tantalum arsenide (TaAs) (I41md), substrate-free layer, 0.59 nm thick, parallel to the (001) plane, thickness: 4 atomic layers, termination: asymmetric (Ta on top), adsorbate: N (ordered, top side only), coverage: 8.4 atoms/nm² by DFT (r2SCAN) => adsorbate height h_N measured from the film's topmost atom 0.95 Å, smallest N adatom–Ta nearest-neighbour separation 1.97 Å